With rev-vdW-DF2//r2SCAN+rVV10, we obtain for the etch step (*O)SiF3 + HCl(g) → *OH + SiClF3(g) (HCl breaking the last Si-O back bond; once the site has reacted with 2 HF) on (101) α-cristobalite SiO2 bearing 4.9 NH2 groups per nm² (1.63 nm² supercell) (remark: r2SCAN+rVV10 missed its lab check on barriers; a higher saddle may lie on the way; the surface is metastable, as it has a lower form) a transition state energy E_TS referenced to the free reactants of 0.87 eV and an E(TS) − E(adsorbed products) of 0.64 eV. Calculations on the reaction Si-O + H2 → Si-H + H-O of one molecule with one Si-O bond in amorphous phase of ZrSiO4 (avg. over 3 typical bond sites) with PBE0-D3(BJ) on r2SCAN+rVV10 geometries (remark: barely checked against measurements; a learned potential made the glass; probably about 0.2 eV too low, to judge by coupled cluster on molecules; the search is unsure in glasses with a metal; at some sites the attacked bond doesn't fully break) yield a TS energy (relative to the isolated molecule and bare glass) of 2.43 eV. With r2SCAN+rVV10, we obtain for the reaction Ta-O + CH3OH → Ta-OCH3 + H-O of one molecule with one Ta-O bond in amorphous phase of Ta2O5 (scission of a representative 2.11 Å bond, with 6 O around the attacked tantalum and 3 Ta around the leaving oxygen, whose other bonds lie 104° and 127° from it) (remark: barely checked against measurements; a learned potential made the glass; other bonds change too; probably about 0.2 eV too low, to judge by coupled cluster on molecules; the search is unsure in glasses with a metal; the attacked bond doesn't fully break; includes a lasting rearrangement of the glass) a TS energy (relative to the isolated molecule and bare glass) of 2.04 eV. Calculations on the reaction La-O + NH3 → La-NH2 + H-O of one molecule with one La-O bond in amorphous phase of La2Si2O7 (single typical site, bond length 2.68 Å, first shell of target La: 7 O, of leaving O: 1 Si and 3 La, angles to the bond at O: 88°, 102°, 105°) with PBE0-D3(BJ) on r2SCAN+rVV10 geometries (remark: barely checked against measurements; a learned potential made the glass; other bonds change too; probably about 0.2 eV too low, to judge by coupled cluster on molecules; the search is unsure in glasses with a metal; includes a lasting rearrangement of the glass; a higher saddle may lie on the way) yield a TS energy (relative to the isolated molecule and bare glass) of 1.76 eV. With r2SCAN on r2SCAN+rVV10 geometries, we obtain for the reaction Si-H + H2 → Si-H + H2 of one molecule with one Si-H bond in Si-rich hydrogenated amorphous silicon nitride (a-SiN:H, 13 at.% H, Si52N56H16 supercell) (at one 1.49 Å bond picked for a low transition state, with the attacked Si bonded to 1 H, 2 N and 1 Si, and the leaving H to 1 Si) (remark: barely checked against measurements; the glass is a bond-switching model; other bonds change too; probably about 0.2 eV too low, to judge by coupled cluster on molecules) a TS energy (relative to the isolated molecule and bare glass) of 1.91 eV and an activation energy E_a from the lowest-energy pre-reaction state at the bond of 1.91 eV. With r2SCAN+rVV10, we obtain for the reaction AlMe3 → AlMe2* + Me* (dissociative adsorption) on m-WO3(001) (clean) (surface cell area 1.08 nm²) (remark: this method missed its lab check on barriers) a relative energy of the transition state (zero = separated reactants) of -0.65 eV and a reverse reaction barrier measured from an intermediate of 0.44 eV. Calculations on the reaction Al-O + H2 → Al-H + H-O of one molecule with one Al-O bond in amorphous HfAl2O5 (at one 1.73 Å bond picked for a low product, with the attacked Al bonded to 4 O, and the leaving O to 3 Al at angles of 116° and 125° to the bond) with r2SCAN+rVV10 (remark: barely checked against measurements; a learned potential made the glass; probably about 0.2 eV too low, to judge by coupled cluster on molecules; the search is unsure in glasses with a metal; the attacked bond doesn't fully break) yield a TS energy (relative to the isolated molecule and bare glass) of 1.44 eV and an activation energy E_a from the lowest-energy pre-reaction state at the bond of 0.97 eV. With r2SCAN+rVV10, we obtain for the reaction Si-O + NH3 → Si-NH2 + H-O of one molecule with one Si-O bond in amorphous phase of CaMgSi2O6 (for cleavage of one 1.65 Å bond chosen for its low final-state energy, with attack on Si bound to 4 O and the leaving O bridging 1 Si and 2 Mg at 113° and 125° to the cleaved bond) (remark: barely checked against measurements; a learned potential made the glass; probably about 0.2 eV too low, to judge by coupled cluster on molecules; the search is unsure in glasses with a metal) a TS energy (relative to the isolated molecule and bare glass) of 2.10 eV. Calculations on the reaction Ge-Ge + CH3OH → Ge-OCH3 + H-Ge of one molecule with one Ge-Ge bond in amorphous phase of GeSe (one 2.6 Å bond taken as representative, with the attacked Ge bonded to 3 Se and 1 Ge and the leaving Ge bonded to 2 Se and 1 Ge at angles of 94° and 103° to the bond) with r2SCAN on r2SCAN+rVV10 geometries (remark: barely checked against measurements; a learned potential made the glass; probably about 0.2 eV too low, to judge by coupled cluster on molecules; the attacked bond doesn't fully break) yield a TS energy (relative to the isolated molecule and bare glass) of 2.55 eV and an activation energy E_a from the lowest-energy pre-reaction state at the bond of 2.00 eV. Calculations on the reaction N-Al(NH2)(OiPr)* + NH3 → N-Al(NH2)2* + iPrOH (co-reactant's ligand exchange; following N-H* + AlMe2(OiPr) → N-AlMe(OiPr)* + CH4 and then N-AlMe(OiPr)* + NH3 → N-Al(NH2)(OiPr)* + CH4; the grafted Al is bonded to one N and two NH2 of the surface) on β-Si3N4(0001) terminated with 6.0 NH2 and 6.0 NH groups per nm² (1.50 nm² surface cell) with RPBE//r2SCAN+rVV10 (remark: r2SCAN+rVV10 missed its lab check on barriers) yield a transition state energy E_TS referenced to the non-interacting reactants of 1.21 eV and an E(TS) − E(adsorbed products) of 0.99 eV. With r2SCAN on r2SCAN+rVV10 geometries, we obtain for the reaction Ge-O + HCl → Ge-Cl + H-O of one molecule with one Ge-O bond in amorphous phase of GeO2 (breaking one 1.75 Å bond, chosen for its low saddle-point energy, between an attacked Ge with 4 O ligands and a leaving O linking 2 Ge at an angle of 119°) (remark: barely checked against measurements; a learned potential made the glass; other bonds change too; probably about 0.2 eV too low, to judge by coupled cluster on molecules; the highest of 3 saddles; a higher saddle may lie on the way) a TS energy (relative to the isolated molecule and bare glass) of 0.19 eV and an activation energy E_a from the lowest-energy pre-reaction state at the bond of 0.44 eV. Calculations on the reaction Sr-O + NH3 → Sr-NH2 + H-O of one molecule with one Sr-O bond in amorphous phase of SrTiO3 (reacting bond 2.61 Å, picked for a low product, attacked Sr CN(O) = 8, leaving O CN = 1 Ti + 3 Sr, angles to the bond 87°/104°/159°) with PBE0-D3(BJ) on r2SCAN+rVV10 geometries (remark: barely checked against measurements; a learned potential made the glass; other bonds change too; probably about 0.2 eV too low, to judge by coupled cluster on molecules; the search is unsure in glasses with a metal; the attacked bond doesn't fully break) yield a TS energy (relative to the isolated molecule and bare glass) of 0.31 eV and an activation energy E_a from the lowest-energy pre-reaction state at the bond of 0.26 eV. With PBE0-D3(BJ) on r2SCAN+rVV10 geometries, we obtain for the reaction Si-O + HBr → Si-Br + H-O of one molecule with one Si-O bond in fluorosilicate glass (SiOF) with 7% F (modelled as Si36F8O68) (at one 1.62 Å bond picked for a low transition state, with the attacked Si bonded to 1 F and 3 O, and the leaving O to 2 Si at an angle of 133° to the bond) (remark: barely checked against measurements; the glass is a bond-switching model; probably about 0.2 eV too low, to judge by coupled cluster on molecules) a TS energy (relative to the isolated molecule and bare glass) of 0.99 eV and an activation energy E_a from the lowest-energy pre-reaction state at the bond of 1.36 eV. With PBE0-D3(BJ) on r2SCAN+rVV10 geometries, we obtain for the reaction C-C + HBr → C-Br + H-C of one molecule with one C-C bond in hydrogenated amorphous carbon (a-C:H) with 36% H (modelled as C96H54) (at one 1.58 Å bond picked as typical, with the attacked C bonded to 2 H and 2 C, and the leaving C to 1 H and 3 C at angles of 101°, 106° and 113° to the bond) (remark: barely checked against measurements; the glass is a bond-switching model; probably about 0.2 eV too low, to judge by coupled cluster on molecules; the highest of 2 saddles) a TS energy (relative to the isolated molecule and bare glass) of 2.59 eV and an activation energy E_a from the lowest-energy pre-reaction state at the bond of 1.91 eV. With rev-vdW-DF2 on r2SCAN+rVV10 geometries, we obtain for the reaction Si-H + H2S → Si-SH + H2 of one molecule with one Si-H bond in amorphous hydrogenated silicon carbide (a-SiC:H) containing 42 at.% hydrogen (Si40C44H60 model) (min. found across such bonds) (remark: barely checked against measurements; the glass is a bond-switching model; probably about 0.2 eV too low, to judge by coupled cluster on molecules) a TS energy (relative to the isolated molecule and bare glass) of 1.41 eV. With RPBE//r2SCAN+rVV10, we obtain for the ligand transfer O* + SOCl2 → O-SOCl* + Cl*, which hands Cl to a top Ni atom (originally bonded to 5 O) on unpassivated NiO(100) surface (surface unit cell of 1.38 nm²) (remark: not checked against measurements; a higher saddle may lie on the way; the saddle covers only a later part of the step; the saddle may be that of another motion) an apparent activation barrier relative to the separated reactants of -0.13 eV.